Computed values

compound & symmetry & theory & remark & formation energy [eV per atom] \\
\hline
MgSe2 & C2/m & HSE06 hybrid DFT & doubtful: it includes the strain energy of another functional's geometry & -0.84 \\